Calculated properties

Crystal & Space group & Method & Modulus of elasticity in shear [GPa] & E [GPa] \\
\hline
GeMgO6Te & P-31c, trigonal & r²SCAN & 79 & 199 \\
Zr3PdGa3 intermetallic & C2/m, monoclinic & r²SCAN & 64 & 166 \\
Ti3MoGa2 intermetallic & Cmmm, orthorhombic & r²SCAN & 73 & 188 \\
La3AuO (lanthanum gold oxide) & Pm-3m, cubic & r2SCAN+rVV10 & 29 & 77 \\
Cr5B6 (chromium boride) & Cmmm, orthorhombic & r²SCAN & 218 & 509 \\
GdPdZn intermetallic & P-62m, hexagonal & r2SCAN+rVV10 & 30 & 82 \\
As3GeInZn & Cm, monoclinic & r2SCAN+rVV10 & 36 & 92 \\
Cd8Zn3PdTe12 (cadmium zinc palladium telluride) & P1, triclinic & r2SCAN+rVV10 & 14 & 37 \\